Calculated properties

According to HSE, Pb5S2Se2Te (space group C2/m) (-2.25% uniaxial strain along [010], other dimensions held) has a mean nearest-neighbour distance of 2.968 Å, a shortest bond length from S to its first coordination sphere of 2.909 Å and a distance from sulfur to the furthest atom in its first coordination sphere of 3.104 Å.
According to r²SCAN, WC-type niobium nitride (+3% shear deformation between [11$\bar{2}$0] and [1$\bar{1}$00]) has a mean nearest-neighbour distance of 2.217 Å, a shortest bond length from N to its first coordination sphere of 2.217 Å and a distance from nitrogen to the furthest atom in its first coordination sphere of 2.244 Å.
According to GGA-PBEsol, Co$_4$Pt$_3$Mn$_2$ (space group C2/m) (under biaxial strain of -3.6% in the (001) plane, other dimensions fixed) (remark: doubtful) has a mean nearest-neighbour distance of 2.426 Å, a shortest bond length from Pt to its first coordination sphere of 2.491 Å and a distance from platinum to the furthest atom in its first coordination sphere of 2.737 Å.
At the r²SCAN level, Al$_4$Sb$_3$Se (space group Cmmm) (in the unit cell of Sc$_4$Sb$_3$Se) shows a mean nearest-neighbour distance of 2.890 Å and an average nearest-neighbor distance at the 6-coordinate Al site of 2.896 Å.
According to HSE, Pb$_2$Cd$_2$SnS$_5$ (space group I4mm) (under biaxial strain of +1% in the (110) plane, other dimensions fixed) has a mean nearest-neighbour distance of 2.663 Å, a shortest bond length from Sn to its first coordination sphere of 2.613 Å and a distance from tin to the furthest atom in its first coordination sphere of 3.700 Å.
According to HSE, R-niobium pentoxide (+2.4% [001] uniaxial strain, lateral dimensions fixed) has a mean nearest-neighbour distance of 1.839 Å, a shortest bond length from Nb to its first coordination sphere of 1.749 Å and a distance from niobium to the furthest atom in its first coordination sphere of 2.313 Å.
At the GGA-PBEsol level, KPrS$_2$ (space group R$\bar{3}$m) (under biaxial strain of +1.6% in the (0001) plane, other dimensions fixed) (remark: doubtful: the cell may not be fully relaxed) shows a mean nearest-neighbour distance of 2.933 Å, a shortest bond length from S to its first coordination sphere of 2.833 Å and a distance from sulfur to the furthest atom in its first coordination sphere of 2.833 Å.
At the r²SCAN level, Zr$_2$WSi$_2$ (space group P4/mbm) (under biaxial strain of +2.4% in the (001) plane, other dimensions fixed) shows a mean nearest-neighbour distance of 2.611 Å, a shortest bond length from Si to its first coordination sphere of 2.481 Å and a distance from silicon to the furthest atom in its first coordination sphere of 2.830 Å.
At the r²SCAN level, Ag$_3$InSnBi (space group R3) (remark: doubtful: the cell's symmetry or starting geometry may have kept it from a lower structure) shows a mean nearest-neighbour distance of 2.976 Å, a shortest bond length from In to its first coordination sphere of 3.239 Å and a distance from indium to the furthest atom in its first coordination sphere of 3.600 Å.
According to r²SCAN, La$_6$P$_2$SbAs$_3$ (space group Cm) (in the unit cell of Y$_6$P$_2$SbAs$_3$) has a mean nearest-neighbour distance of 2.894 Å and an average nearest-neighbor distance at the 6-coordinate La site of 2.922 Å.
According to r²SCAN, CdY$_2$Cu$_2$ (space group P4/mbm) (in the unit cell of MgY$_2$Cu$_2$) has a mean nearest-neighbour distance of 2.789 Å and an average nearest-neighbor distance at the 14-coordinate Cd site of 3.327 Å.
According to GGA-PBEsol, Rb$_2$InH$_5$ (space group P4/mmm) (in the unit cell of K$_2$InH$_5$) has a mean nearest-neighbour distance of 2.158 Å and an average nearest-neighbor distance at the 10-coordinate Rb site of 2.891 Å.